Computed values

two-step (AB) thermal ALD of W on single-crystal W(110), A = W(C6H6)2, B = H2O2, doses: 10 Pa for 2 s then 100 Pa for 10 s, with 5 s purges / a mean-field microkinetic model on optB88-vdW//rev-vdW-DF2 (worse than guessing on published processes) (remark: this model missed its lab check; the model has no sink for the precursor's carbon, so any that stays limits growth; saturation is unsure, as dense layers rebuild the surface; self-limited growth) / net growth per cycle (GPC) of W at 400 °C 2.7 atoms/nm²